Crystal; Space group; Case; Functional; Result
ZrCu2Tl2Se4; #12; +1% equibiaxial strain in (001); r²SCAN; "energy relative to the unstrained cell 1.133 meV/atom; mean in-plane stress, positive in tension 0.834 GPa"
Sr2PtAl; R3m; -1.2% biaxial strain in the (0001) plane; r²SCAN; volume 33.6 Å³/atom
GaRu2La2Si; #99; -; HSE12s+SOC; computed band gap 0.00 eV
Ni2CrTaO6; R3; -; AM05; largest spin moment on one atom 2.651 μB
AlB4N5; #82; under uniaxial strain of +3% in the [001] direction, other dimensions fixed; TASK; computed band gap 4.85 eV
SnCd6SiNF; #216; -; r²SCAN; volume 20.1 Å³/atom
Co7Mo3W2Ta; #160; -; GGA-PBEsol; formation energy -0.10 eV/atom
AlGa3P2SbAs; #1; under an applied pressure of 4 GPa; GGA-PBEsol; volume 21.6 Å³/atom